{"compound": "polar orthorhombic (Pca21) ZrO2 with N on 3.12% of the anion sites and H on 3.12% of the anion sites", "system": "stress-free, Zr32O60N2H2 cell, uniform polarization reversal through the tetragonal structure", "method": "r²SCAN", "remark": "not checked against measurements", "ferroelectric switching energy barrier [meV per formula unit]": 35.3, "end-point energy difference of the switching path (final minus initial) at fixed dopant arrangement [meV per formula unit]": 0.0, "half the switched polarization along c [μC cm⁻²]": 48.9}
{"compound": "polar orthorhombic (Pca21) ZrO2 with N on 3.12% of the anion sites and compensating vacancies on 1.56% of the O sites", "system": "(001) film, +2% biaxial strain, Zr32O61N2 supercell, uniform switching with polar and spacer layers exchanging roles", "method": "DFT-LDA", "remark": "not checked against measurements", "ferroelectric switching energy barrier [meV per formula unit]": 36.2, "end-point energy difference of the switching path (final minus initial) at fixed dopant arrangement [meV per formula unit]": 28.0, "half the switched polarization along c [μC cm⁻²]": 47.7}
{"compound": "HfO2:Sc (Pca2₁, 6.25% cation-site substitution, 1.56% of O sites vacant for charge balance)", "system": "(111) film, in-plane biaxial strain -1%, a single quasi-random Hf30Sc2O63 configuration, best (lowest) unconstrained path found for reversing P in 32 f.u.", "method": "HSE06 on r2SCAN+rVV10 geometries", "remark": "not checked against measurements", "ferroelectric switching energy barrier [meV per formula unit]": 25.4}
{"compound": "orthorhombic Pca2₁ ZrO2", "system": "(011)-oriented film under -1% epitaxial (biaxial) strain, coherent polarization switching through the tetragonal phase", "method": "r²SCAN", "remark": "not checked against measurements", "ferroelectric switching energy barrier [meV per formula unit]": 39.3, "half the switched polarization along c [μC cm⁻²]": 54.2}
{"compound": "polar orthorhombic (Pca21) HfO2 with La on 6.25% of the cation sites and compensating vacancies on 1.56% of the O sites", "system": "(001) film at -1% biaxial strain, one quasi-random Hf30La2O63 cell, uniform polarization reversal with the polar and spacer layers swapping roles", "method": "HSE06 on r2SCAN+rVV10 geometries", "remark": "not checked against measurements", "ferroelectric switching energy barrier [meV per formula unit]": 69.9}
{"compound": "polar orthorhombic (Pca21) Hf0.5Zr0.5O2 with Gd on 12.5% of the cation sites and F on 6.25% of the anion sites", "system": "stress-free, one quasi-random Hf14Zr14Gd4O60F4 cell, lowest unconstrained path found for polarization reversal in 32 formula units", "method": "HSE06 on r2SCAN+rVV10 geometries", "remark": "not checked against measurements; may be too low", "ferroelectric switching energy barrier [meV per formula unit]": 41.1}
{"compound": "polar orthorhombic (Pca21) HfO2 with Sr on 3.12% of the cation sites and Mo on 3.12% of the cation sites", "system": "stress-free, one quasi-random Hf30SrMoO64 cell, uniform polarization reversal with oxygen crossing the cation planes, through Pbcm", "method": "DFT-LDA", "remark": "not checked against measurements", "ferroelectric switching energy barrier [meV per formula unit]": 151.2, "end-point energy difference of the switching path (final minus initial) at fixed dopant arrangement [meV per formula unit]": 0.9, "half the switched polarization along c [μC cm⁻²]": 67.4}
{"compound": "wurtzite GaN with Be on 12.5% of the cation sites and Sn on 12.5% of the cation sites", "system": "stress-free, one quasi-random Ga36Be6Sn6N48 cell, uniform polarization reversal through the layered hexagonal structure", "method": "HSE06 on r2SCAN+rVV10 geometries", "remark": "not checked against measurements", "ferroelectric switching energy barrier [meV per formula unit]": 409.9}